Computed values

When Ti4N2AsSb (P-6m2) is calculated with HSE06, the density of states within about 0.2 eV of the Fermi energy is 0.343 states/eV per atom.
When Y3SiC (Pm-3m) (in the unit cell of Sc3SiC) is calculated with LDA, the density of states within about 0.2 eV of the Fermi energy is 0.319 states/eV per atom.
We ran BEEF-vdW on Pt3S2Se2Te2 (P3m1) and found that its density of states within about 0.2 eV of the Fermi energy is 0.353 states/eV per atom.
When AgNiTe (F-43m) is calculated with r²SCAN, the density of states within about 0.2 eV of the Fermi energy is 0.602 states/eV per atom, the mean carrier speed at the Fermi energy is 5.298 10⁵ m/s, the direction-averaged Drude plasma frequency is 5.028 eV and the product of resistivity and electron mean free path, averaged over directions is 11.09 10⁻¹⁶ Ω m².
We ran LDA on Cu2MoMg (P4/mmm) and found that its density of states within about 0.2 eV of the Fermi energy is 0.462 states/eV per atom and its mean carrier speed at the Fermi energy is 5.582 10⁵ m/s.
When PbPd2Mn (Fm-3m) is calculated with LDA, the density of states within about 0.2 eV of the Fermi energy is 0.566 states/eV per atom, the mean carrier speed at the Fermi energy is 5.420 10⁵ m/s, the spin polarization near the Fermi level is -6.91 % and the highest spin moment of any atom is 3.936 μB.
When Al5MoSc2 (I4mm) is calculated with MS-PBEl, the density of states within about 0.2 eV of the Fermi energy is 0.441 states/eV per atom.
We ran WC on Al4SrBa (F-43m) and found that its density of states within about 0.2 eV of the Fermi energy is 0.556 states/eV per atom.
When SnTiBa2Se6 (Fm-3m) is calculated with LDA (remark: doubtful), the density of states within about 0.2 eV of the Fermi energy is 0.386 states/eV per atom.
When AuV8 (I4/mmm) (+2% biaxial strain parallel to (001)) is calculated with HSE06, the density of states within about 0.2 eV of the Fermi energy is 0.695 states/eV per atom, the E(ε) − E(0) is 9.251 meV atom⁻¹ and the half-trace of the in-plane stress tensor (compression negative) is 5.551 GPa.
When CsCl-type InRh is calculated with LDA, the density of states within about 0.2 eV of the Fermi energy is 0.612 states/eV per atom and the mean carrier speed at the Fermi energy is 4.020 10⁵ m/s.
We ran HSEsol on GeSi3C6 (Cm) and found that its density of states within about 0.2 eV of the Fermi energy is 0.107 states/eV per atom.
When GeSi8C (R3m) (+1% biaxial strain in the (10-10) plane) is calculated with r²SCAN, the density of states within about 0.2 eV of the Fermi energy is 0.040 states/eV per atom, the E(ε) − E(0) is 2.501 meV atom⁻¹ and the half-trace of the in-plane stress tensor (compression negative) is 2.178 GPa.
We ran PBEsol+SOC on Ti5ZrO3 (P31m) and found that its density of states within about 0.2 eV of the Fermi energy is 0.364 states/eV per atom.
When InHf4GeN2 (P-6m2) (in the unit cell of Hf4InSnN2) is calculated with HSEsol, the density of states within about 0.2 eV of the Fermi energy is 0.314 states/eV per atom.
When GaRu3NbTi (Amm2) is calculated with HSE06, the density of states within about 0.2 eV of the Fermi energy is 0.105 states/eV per atom.